At the DFT (r2SCAN) level, GeSbTe3 (P2_1/m) (remark: doubtful) shows a N(E) within ~0.2 eV of E_F of 0.536 states/eV per atom. According to DFT (PBEsol), HfTi2SrO6 (P4/mmm) (P = 6 GPa) has a N(E) within ~0.2 eV of E_F of 0.440 states/eV per atom. At the DFT (r2SCAN) level, Hf3S4Te2 (C2/m) shows a N(E) within ~0.2 eV of E_F of 0.102 states/eV per atom. According to vdW-DF-cx, delafossite PdCoO2 (R-3m) (+3.6% shear strain between [1-100] and [0001]) has a N(E) within ~0.2 eV of E_F of 0.216 states/eV per atom and an average band velocity magnitude at E_F of 4.069 10⁵ m/s.